{"compound": "La4Bi3Te", "space_group": "P2/c", "method": "r2SCAN", "formation energy per atom [eV/atom]": -1.47}
{"compound": "rhombohedral In2AgCo2Pd3", "space_group": "R3m, #160", "method": "HSE06", "remark": "doubtful", "formation energy per atom [eV/atom]": -0.40}
{"compound": "monoclinic Sn2WS5Se", "space_group": "Cm, #8", "method": "r²SCAN+rVV10", "formation energy per atom [eV/atom]": -0.51}
{"compound": "hexagonal Ge4SiC3", "space_group": "P-6m2, #187", "method": "MACE-MPA-0 (machine-learned potential)", "remark": "doubtful: it includes the strain energy of another functional's geometry", "formation energy per atom [eV/atom]": 1.22}
{"compound": "NaLuTe2", "space_group": "R-3m", "method": "vdW-DF-cx", "remark": "doubtful: it includes the strain energy of another functional's geometry", "formation energy per atom [eV/atom]": -1.30}
{"compound": "rhombohedral Rh4VMg3", "space_group": "R-3m, #166", "method": "SCAN", "remark": "doubtful: it includes the strain energy of another functional's geometry", "formation energy per atom [eV/atom]": -0.60}
{"compound": "cubic Fe7MnTa4Hf4", "space_group": "P-43m, #215", "method": "PBEsol", "formation energy per atom [eV/atom]": -0.26}
{"compound": "tetragonal Ag2Ir4MoTi", "space_group": "P-4m2, #115", "method": "HSE06", "formation energy per atom [eV/atom]": -0.01}
{"compound": "tetragonal TiHfC", "space_group": "P4/nmm, #129", "method": "LAK", "remark": "doubtful: it includes the strain energy of another functional's geometry", "formation energy per atom [eV/atom]": -0.28}
{"compound": "orthorhombic ordered Hg0.2Mg0.8S0.6Se0.4", "space_group": "Imm2, #44", "method": "MS-PBEl", "remark": "doubtful: it includes the strain energy of another functional's geometry", "formation energy per atom [eV/atom]": -1.13}
{"compound": "triclinic ordered Cd0.5Hg0.5Se0.25Te0.75", "space_group": "P1, #1", "method": "PBEsol", "formation energy per atom [eV/atom]": -0.26}
{"compound": "tetragonal Hg3Cr", "space_group": "I4/mmm, #139", "method": "PET-OMat-S (machine-learned potential)", "remark": "not the ground state", "formation energy per atom [eV/atom]": 0.34}